Calculated properties

CoCp2 adsorbed on fluorinated monoclinic HfO2(001), with 7.6 bridging F per nm² (coverage 0.95 per nm², intact) was studied in rev-vdW-DF2//r2SCAN+rVV10 (remark: not checked against measurements; one of several forms of this termination; the surface is metastable, as it has a lower form), where its adsorption energy (negative if bound) equals -0.86 eV.
A vacancy on the O sublattice of monoclinic Ga2O3 (threefold (two octahedral Ga neighbors) O site, charge +2, no free-carrier scattering, 1e20 defects/cm³) was studied in r2SCAN + T-matrix and Boltzmann transport (remark: this method missed its lab check on dopants that give free carriers; the defect's scattering is probably a little low; a lower structure may have been missed; this charge state may not be the stable one), where its mean phonon-defect scattering rate (1.5 THz) equals 20 ns⁻¹, its mean phonon-defect scattering rate (2 THz) equals 200 ns⁻¹, its mean phonon-defect scattering rate (3 THz) equals 110 ns⁻¹, its mean phonon-defect scattering rate (4 THz) equals 130 ns⁻¹ and its mean phonon-defect scattering rate (6 THz) equals 140 ns⁻¹.